DFT results

At the MS-PBEl level, Zr2RuRh in Fm-3m shows a volume of 17.5 Å³ per atom.
At the TASK level, Cd2 S3 Se2 Zn3 in Imm2, No. 44 (+3% equibiaxial strain in (010), other strain components zero) shows a computed bandgap of 2.47 eV.
According to MS-B86bl, manganese diantimonide in I4/mcm, No. 140 (remark: doubtful) has a DOS spin polarization near E_F of 9.24 %.
At the GGA-PBEsol level, Al3 Cu1 Pd2 in P4/mmm, No. 123 shows a volume of 13.7 Å³ per atom.